First-principles data

formula; system; method; center–ligand internuclear distance R(Ru–H) [Å]; H-Ru-H bond angle [degrees]
gaseous RuH2; name: ruthenium dihydride; ωB97X-D3(BJ); 1.565; 76